Calculated properties

## Hf2FeNiBi2 (I-42d)
r2SCAN results
minimum hafnium–iron bond distance d_min: 2.65 angstrom
minimum iron–bismuth bond distance d_min: 2.67 angstrom
minimum nickel–bismuth bond distance d_min: 2.68 angstrom

## NaPuF4 (P4/mmm)
r²SCAN+U results
minimum plutonium–fluorine bond distance d_min: 2.39 angstrom
minimum sodium–fluorine bond distance d_min: 2.44 angstrom